With r2SCAN, we obtain for triclinic Ag2Cr2O7 (space group P-1, no. 2) a calculated band gap of 1.46 eV.
With DD-r2SCANH with spin-orbit coupling, we obtain for tetragonal CaAu2O4 (space group I41/a, no. 88) a calculated band gap of 3.36 eV.